First-principles data

Task: estimate the r2SCAN+rVV10 result for an inhibitor layer of pyrrole (bound by pyrrole + OH* → C4H4N* + H2O) on OH-terminated amorphous SiO2 (4.1 OH nm⁻²) (lateral cell area 1.45 nm², 0.7 molecules per square nanometre) (remark: one patch of a glass that a learned potential made; the slab has a lower form; this layer may not form).
Answer: mean surface-adsorbate N-Si bond length 1.73 angstrom, mean Bader charge summed over the atoms of a molecule's largest adsorbed fragment -0.79 e and change in cell dipole moment relative to the uninhibited surface, positive with the positive end outward -0.18 e Å